Simulation summary

formula & case & theory & remark & Hf 4f7/2 BE (vs. E$_{vac}$ of the adsorbate-free surface, one-point calibration to experiment) [eV] \\
\hline
amorphous HfO$_{2}$ with a surface OH density of 6.7 nm⁻² & surface Hf atom (bonded to 6 O, and to N of the adsorbate; 3.2 Å below the adsorbate-free surface's top heavy atom) beside intact adsorbed HNMe2, 0.84 nm⁻² coverage & PBEsol ΔSCF on r2SCAN+rVV10 geometries & its lab check passed, but had no case like this; one small patch, and a learned potential made the glass; its calibration, in a metal, may not carry over; less sure for a transition metal in a compound & 20.35 \\